1. [Ru(C2H6NO)(H2O)4]²⁺ in aqueous solution, octahedral, doublet, ligand bound by 1 alcohol O and 1 amine N; ligand, in any protonation state: ethanolamine: ωB97M-V/SMD//B3LYP-D4 with no outer waters Wiberg bond order from Ru to the ligand's alcohol O 0.81, Wiberg bond order of the Ru–N(amine) bond 0.48, lowest Ru–O(H2O) WBI 0.26, highest WBI among the Ru–H2O bonds 0.35